DFT results

compound	space group	case	functional	remark	result
ZnIn2TeSe3	P1, No. 1	F substitutional on Te (F_Te)	r²SCAN+rVV10 with HSE06 band edges	-	transition level ε(1-/1+) measured from the VBM 1.03 eV; transition level ε(1-/1+) measured down from the CBM 0.63 eV
α-Al2O3	R-3c	C on O's site next to interstitial Cu	PBE0	C_O–Cu_i(+7) may not be converged; C_O–Cu_i(+5) can rearrange into a lower defect; C_O–Cu_i(+5) may not be converged; the host may rearrange around C_O–Cu_i(+5); the host may rearrange around C_O–Cu_i(+7); a level of C_O–Cu_i may be missing	transition level ε(5+/7+) measured from the VBM 1.06 eV
BaSiN2	Cmce, No. 64	N vacancy (V_N), Wyckoff position 8f (0, 0.1, 0.42)	DD-RSH-CAM	-	transition level ε(1-/0) measured from the VBM 3.55 eV; transition level ε(1-/0) measured down from the CBM 1.25 eV; transition level ε(2-/1-) measured from the VBM 4.59 eV; transition level ε(2-/1-) measured down from the CBM 0.21 eV
corundum-type Ga2O3	-	Ga vacancy (V_Ga)	r²SCAN with HSE06 band edges	-	transition level ε(3-/2-) measured from the VBM 2.41 eV; transition level ε(3-/2-) measured down from the CBM 2.21 eV
Cd(H2PO3)2·H2O	P-1	(010) surface, ending in H over O, from the bulk band edges	HSE06	-	conduction band minimum below the vacuum level 1.94 eV
Na3SbO3	I-43m, No. 217	(310) facet, Na (out of NaO) termination above O (out of NaO), Sb, Na (out of NaSb), half a plane of Na2O2, O, Na (out of NaO), Na (out of NaO), O (out of NaO), O (out of NaO) and O, from the bulk band edges	HSE06	-	ionization potential (IP) 4.71 eV
Ba6Mn5O16	Cmce	(010) surface, ending in BaO (out of BaMnO) over MnO, 2 O, BaO, Mn (out of BaMnO) and BaO, from the bulk band edges	HSE06	-	ionization potential (IP) 4.69 eV
AgSnF5	C2/c, No. 15	(10-2) facet, F termination above AgSnF3, from the bulk band edges	r²SCAN	-	ionization potential (IP) 6.72 eV
BaLa2PtO5	P4/mbm, No. 127	hole self-trapping	r²SCAN	-	self-trapping energy 0.37 eV; height of the level above the top of the valence band 1.04 eV; energy cost of the lattice distortion 0.67 eV; hopping barrier 0.17 eV
Lu2Cu2O5	Pna21, No. 33	(001) facet, half a plane of O termination above Cu	r²SCAN	-	averaged surface energy E_surf 1.17 J/m^2; depth of empty surface states below the conduction band minimum 0.78 eV; directionally averaged mean tensile surface stress f -0.5 N/m
TiV3N4	Pm-3m	dilute Mg solute	r²SCAN	it replaces V; with a chemical potential of -1.68 eV for the replaced atom	E_sol relative to the pure solute element -1.77 eV
MnPt	P4/mmm, No. 123	dilute Sb dopant	r²SCAN	it replaces Mn; with a chemical potential of -1.23 eV for the replaced atom	E_sol relative to the pure solute element 1.01 eV